First-principles data

Boltzmann equation in PET-MAD, on a structure that the potential relaxed and DFT didn't run on fergusonite yttrium niobate, temperature: 600 finished: Tr(κ_L)/3 at 600 K (BTE, ML interatomic potential) = 2.74 W/(m·K), lattice contribution to the thermal conductivity at 600 K, maximum over all directions (Boltzmann transport, machine-learnt potential) = 3.32 W/(m·K), phonon thermal conductivity κ_ph in the direction where it is lowest, from the Boltzmann equation with an ML potential at 600 K = 2.11 W/(m·K), ratio of κ_L along the most conductive direction to that along the least conductive at 600 K (Boltzmann transport, ML interatomic potential) = 1.57, MLIP-BTE average κ_lat at 600 K with no isotope scattering = 2.74 W/(m·K), MLIP-BTE average phonon linewidth normalized by frequency at 600 K = 5.4 %